β-Si3N4 (0001) surface without adsorbates, Si atom (in H6NSi3; bonded to 2 H and N, and to N of the surface; Si-N 1.76 Å, Si-surface N 1.78 Å; one of 2 alike) of reacted trisilylamine (split into H6NSi3 (on N and Si) and 3 × H (on Si)), coverage 0.67 × 10¹⁴ cm⁻²; r2SCAN ΔSCF on r2SCAN+rVV10 geometries (remark: its lab check passed, but had no case like this; the surface is metastable, as it has a lower form; other products may be lower); Si 2p3/2 core-level binding energy (CLBE, from the surface's pre-adsorption vacuum level, aligned to one measured peak): 107.43 eV; ΔBE(Si 2p3/2) vs. the substrate peak: 0.62 eV; Si 2p3/2 XPS shift due to initial-state effects, measured from the substrate's own peak: 0.39 eV; final-state term of ΔEB(Si 2p3/2) relative to the substrate peak: 0.23 eV
Si0.5Ge0.5(100)-p(2×2) (clean, asymmetric-dimer model), surface Si atom (bonded to 2 Ge, and to 2 O of the adsorbate; 1.2 Å below the adsorbate-free surface's top heavy atom) beside reacted O2 (split into O (on Si) and O (on Ge and Si)), coverage 0.82 × 10¹⁴ cm⁻²; HSE06 ΔSCF on r2SCAN+rVV10 geometries (remark: one random arrangement of the alloy; other products may be lower); Si 2p3/2 core-level binding energy (CLBE, from the surface's pre-adsorption vacuum level, aligned to one measured peak): 105.74 eV; ΔBE(Si 2p3/2) vs. the substrate peak: 1.52 eV